Calculated properties

According to HSE06, the Al$_{\mathrm{Si}}$–Te$_{\mathrm{Si}}$ center in diamond cubic Si (No. 227) (M$_{tot}$ = 0 μ_B at q = +1, M$_{tot}$ = 1 μ_B at q = 0) (remark: depends on the cell's size; such barriers missed their lab check, and real ones can be far lower) has a classical capture barrier from the configuration-coordinate curves (electron capture at charge +1) of 0.05 eV and a Marcus capture barrier (electron capture at charge +1) of 0.02 eV.